Task: estimate the HSE06 on r2SCAN geometries result for an O atom (bonded to 1 In, 1 Ga and 1 Zn; 2.79 Å from the defect) at interstitial H (charge -1; as H on metal; nearest metals Zn at 1.7 Å, In at 1.8 Å, Ga at 2.5 Å, Zn at 3.3 Å and Zn at 3.3 Å) in InGaZnO4 (amorphous, quench rate = 270 K/ps) (remark: such values missed their lab check; a learned potential made the glass; usually not the lowest form at this charge).
Answer: quadrupole coupling C_Q of ¹⁷O 3.76 MHz